Simulation summary

We ran r2SCAN on Ru at the Σ11 (113)[1-10] symmetric tilt grain boundary in fcc Ir (one solute atom per 0.86 nm²) (remark: only its sign was checked against measurements) and found that its change in ideal work of separation per segregant atom, Rice-Wang thermodynamic model, segregant at its most favourable site on either fracture surface (negative if embrittling) is -0.04 eV and its work of separation with solute minus that without, per area (solute at the most stable site of either fracture surface) is -0.01 J/m^2. We ran PBEsol on C at the coincidence interface of Ru(0001) with β-Si3N4(0001) (one solute atom per 1.58 nm², matched at 25:3 surface cells, rotated by 30°, Si3N4 strained by 2.6% and 2.6%) (remark: the same calculation in r2SCAN missed its lab check; an idealized interface, with no sites tried inside the Si3N4; includes a transfer of charge that parted faces wouldn't have) and found that its ΔW_sep per solute atom (Rice-Wang), solute on the Si3N4 fracture surface, negative for embrittlement is 0.97 eV. We ran r2SCAN on Sn at the fcc Rh Σ5 (210)[001] symmetric tilt GB (one impurity atom per 0.81 nm²) (remark: only its sign was checked against measurements; the host has moments that may be an artifact) and found that its change in ideal work of separation per segregant atom, Rice-Wang thermodynamic model, segregant at its most favourable site on either fracture surface (negative if embrittling) is -1.28 eV and its work of separation with solute minus that without, per area (solute at the most stable site of either fracture surface) is -0.25 J/m^2. When Cl substituting for Sc at the coincidence interface of Al3Sc(111) with Ru(0001) (one solute atom per 0.87 nm², matched at 3:13 surface cells, rotated by 16.1°, Ru strained by 2.7% and 2.7%) is calculated with PBEsol (remark: the same calculation in r2SCAN missed its lab check; an idealized interface, with no sites tried inside the Ru; the conductor would break within itself first), the Rice-Wang change in cleavage work per impurity atom (negative when embrittling), impurity left on the Ru side of the cleaved interface is -1.67 eV. When Ni at the Cu Σ3 (111)[1-10] symmetric tilt GB (fcc) (one impurity atom per 0.66 nm²) is calculated with RPBE (remark: only its sign in r2SCAN was checked against measurements), the change in ideal work of separation per segregant atom, Rice-Wang thermodynamic model, segregant at its most favourable site on either fracture surface (negative if embrittling) is 0.02 eV. When S substituting for Si at the metastable form of the coincidence interface of C54 TiSi2(001) with N-terminated wurtzite AlN(000-1) (one solute atom per 0.79 nm², matched at 4:9 surface cells, rotated by 0.1°, AlN strained by 2.5% and 1.9%, with a the shortest axis and c the longest) is calculated with RPBE (remark: the same calculation in r2SCAN missed its lab check; an idealized interface, with no sites tried inside the AlN; the clean interface may be only metastable; the conductor would break within itself first), the ΔW_sep per solute atom (Rice-Wang), solute on the TiSi2 fracture surface, negative for embrittlement is -1.60 eV. We ran RPBE on B on the Si site at the Si-terminated CoSi2(111)/Si-terminated 3C-SiC(111) coincidence interface (area per solute 1.10 nm², supercell with 9:13 surface cells, rotation angle 13.9°, in-plane strains in SiC of 1.5% and 1.5%) (remark: the same calculation in r2SCAN missed its lab check; an idealized interface, with no sites tried inside the SiC) and found that its ΔW_sep per solute atom (Rice-Wang), solute on the CoSi2 fracture surface, negative for embrittlement is 0.25 eV. When Al-doped Σ11 (113)[1-10] symmetric tilt grain boundary in bcc Mo (one impurity atom per 0.99 nm²) is calculated with r2SCAN (remark: only its sign was checked against measurements), the change in ideal work of separation per segregant atom, Rice-Wang thermodynamic model, segregant at its most favourable site on either fracture surface (negative if embrittling) is -0.57 eV and the work of separation with solute minus that without, per area (solute at the most stable site of either fracture surface) is -0.09 J/m^2. When Sn at the Cu/TaN coincidence phase boundary, (111) plane of Cu against the N-terminated (0001) plane of WC-type TaN (area per solute 0.66 nm², supercell with 4:3 surface cells, rotation angle 30°, in-plane strains in TaN of -0.6% and -0.6%) is calculated with RPBE (remark: the same calculation in r2SCAN missed its lab check; an idealized interface, with no sites tried inside the TaN; the fracture surfaces are metastable), the ΔW_sep per solute atom (Rice-Wang), solute on the TaN fracture surface, negative for embrittlement is -1.40 eV. When H at the coincidence interface of Ir(111) with N-terminated WC-type TaN(0001) (one solute atom per 1.02 nm², matched at 16:13 surface cells, rotated by 13.9°, TaN strained by 2.7% and 2.7%) is calculated with RPBE (remark: the same calculation in r2SCAN missed its lab check; an idealized interface, with no sites tried inside the TaN; the fracture surfaces are metastable), the ΔW_sep per solute atom (Rice-Wang), solute on the TaN fracture surface, negative for embrittlement is -1.05 eV. We ran PBEsol on interstitial F at the WSi2(110)/TaN(0001) coincidence interface (tetragonal WSi2, Ta-terminated WC-type TaN) (area per solute 0.71 nm², supercell with 4:9 surface cells, rotation angle 0.2°, in-plane strains in TaN of 3.1% and 2.3%) (remark: the same calculation in r2SCAN missed its lab check; an idealized interface, with no sites tried inside the TaN; the conductor would break within itself first) and found that its ΔW_sep per solute atom (Rice-Wang), solute on the WSi2 fracture surface, negative for embrittlement is -2.66 eV. We ran r2SCAN on As incorporated on the Si sublattice where Si-terminated CoSi2(111) meets Ru(0001) in a coincidence lattice (solute coverage 1 atom per 0.86 nm², 7:13 coincidence cell, 5.2° rotation, Ru strained 2% and 2%) (remark: this method missed its lab check; an idealized interface, with no sites tried inside the Ru; the conductor would break within itself first) and found that its ΔW_sep per solute atom (Rice-Wang), solute on the CoSi2 fracture surface, negative for embrittlement is -1.24 eV and its change in work of separation per unit area, solute on the CoSi2 fracture surface is -0.23 J/m^2. When interfacial H in the Mo(110)/Si3N4(0001) coincidence interface (beta polymorph of Si3N4) (area per solute 1.05 nm², supercell with 15:2 surface cells, rotation angle 19.5°, in-plane strains in Si3N4 of 3.6% and 1.5%) is calculated with PBEsol (remark: the same calculation in r2SCAN missed its lab check; an idealized interface, with no sites tried inside the Si3N4; the fracture surfaces are metastable; includes a transfer of charge that parted faces wouldn't have), the ΔW_sep per solute atom (Rice-Wang), solute on the Si3N4 fracture surface, negative for embrittlement is -1.24 eV. We ran r2SCAN on hcp-Ru STGB (11-24)[1-100] with B solute (one impurity atom per 0.65 nm²) (remark: only its sign was checked against measurements; the host has moments that may be an artifact) and found that its Rice-Wang change in work of separation per solute atom, solute left in its as-cleaved position (negative if embrittling) is 0.36 eV and its work of separation with solute minus that without, per area (solute not moved to another surface site after cleavage) is 0.09 J/m^2. When S at the coincidence interface of Ru(0001) with Ti-terminated TiN(111) (one solute atom per 1.01 nm², matched at 16:13 surface cells, rotated by 13.9°, TiN strained by 0.3% and 0.3%) is calculated with RPBE (remark: the same calculation in r2SCAN missed its lab check; an idealized interface, with no sites tried inside the TiN; the conductor would break within itself first), the ΔW_sep per solute atom (Rice-Wang), solute on the TiN fracture surface, negative for embrittlement is -3.75 eV. When interstitial F at the (113) TB in C54-type TiSi2 (1 solute atom per 0.72 nm², axes chosen with a < b < c) is calculated with PBEsol (remark: not checked against measurements; the fracture surfaces are metastable), the Rice-Wang change in work of separation per solute atom, solute left in its as-cleaved position (negative if embrittling) is -1.92 eV. When Mn at the coherently matched interface of an h-BN bilayer with Cu(111) (area per solute 0.66 nm², supercell with 1:1 surface cells, rotation angle 0°, in-plane strains in BN of 0.7% and 0.7%) is calculated with rev-vdW-DF2 (remark: the same calculation in r2SCAN missed its lab check; an idealized interface, with no sites tried inside the BN; includes a transfer of charge that parted faces wouldn't have), the ΔW_sep per solute atom (Rice-Wang), solute on the BN fracture surface, negative for embrittlement is 3.22 eV. When interstitial C at the coincidence interface of C54 TiSi2(001) with Ru(0001) (interfacial solute concentration 1 atom per 0.79 nm², surface meshes matched 1:3, azimuthal rotation 29.9°, epitaxial strains in Ru of 2% and 1.4%, Miller indices for a < b < c) is calculated with r2SCAN (remark: this method missed its lab check; an idealized interface, with no sites tried inside the Ru; the conductor would break within itself first), the ΔW_sep per solute atom (Rice-Wang), solute on the TiSi2 fracture surface, negative for embrittlement is -1.60 eV and the change in work of separation per unit area, solute on the TiSi2 fracture surface is -0.33 J/m^2. When N at the coincidence interface of Rh(111) with bcc Ta(110) (solute coverage 1 atom per 0.75 nm², 6:5 coincidence cell, 19.5° rotation, Ta strained -0.4% and -2.4%) is calculated with PBEsol (remark: the same calculation in r2SCAN missed its lab check; an idealized interface, with no sites tried inside the Ta; the conductor would break within itself first), the Rice-Wang change in cleavage work per impurity atom (negative when embrittling), impurity left on the Ta side of the cleaved interface is -1.17 eV. When an interstitial F atom at the TiN(111)/C54-TiSi2(001) coincidence interface with Ti termination on the TiN side (one solute atom per 1.38 nm², matched at 7:19 surface cells, rotated by 4.2°, TiN strained by -3.1% and -3.6%, with a the shortest axis and c the longest) is calculated with PBEsol (remark: the same calculation in r2SCAN missed its lab check; an idealized interface, with no sites tried inside the TiN; the host has moments that may be an artifact; the interface was relaxed in a higher electronic state; the conductor would break within itself first), the ΔW_sep per solute atom (Rice-Wang), solute on the TiN fracture surface, negative for embrittlement is -2.66 eV. We ran PBEsol on O at the Al Σ11 (113) symmetric tilt GB with [1-10] tilt axis (fcc) (one impurity atom per 0.93 nm²) (remark: only its sign in r2SCAN was checked against measurements) and found that its Rice-Wang change in work of separation per solute atom, solute left in its as-cleaved position (negative if embrittling) is -0.39 eV. When titanium atom replacing ruthenium at the Σ3 [1-10](112) symmetric tilt grain boundary in RuAl of CsCl type (one impurity atom per 0.87 nm²) is calculated with r2SCAN (remark: not checked against measurements; the host has moments that may be an artifact), the change in ideal work of separation per segregant atom, Rice-Wang thermodynamic model, segregant at its most favourable site on either fracture surface (negative if embrittling) is -1.39 eV, the work of separation with solute minus that without, per area (solute at the most stable site of either fracture surface) is -0.26 J/m^2 and the surface segregation energy from a substitutional site in bulk RuAl, solute at its most stable site on either fracture surface (negative if bound) is -2.21 eV. When S segregant at the N-terminated Ir(111)/TiN(111) coincidence interface (area per solute 1.02 nm², supercell with 16:13 surface cells, rotation angle 13.9°, in-plane strains in TiN of 0.8% and 0.8%) is calculated with RPBE (remark: the same calculation in r2SCAN missed its lab check; an idealized interface, with no sites tried inside the TiN), the Rice-Wang change in cleavage work per impurity atom (negative when embrittling), impurity left on the Ir side of the cleaved interface is -2.42 eV. When interstitial H at the NiAl(110)/O-terminated α-quartz SiO2(0001) interface (area per solute 1.74 nm², supercell with 15:8 surface cells, rotation angle 30°, in-plane strains in SiO2 of 2.9% and 0.8%) is calculated with r2SCAN (remark: this method missed its lab check; an idealized interface, with no sites tried inside the SiO2; the partner has distorted; the conductor would break within itself first; the fracture surfaces are metastable; the bare oxygen-rich face may have a lower form), the ΔW_sep per solute atom (Rice-Wang), solute on the NiAl fracture surface, negative for embrittlement is 0.02 eV and the change in work of separation per unit area, solute on the NiAl fracture surface is 0.00 J/m^2.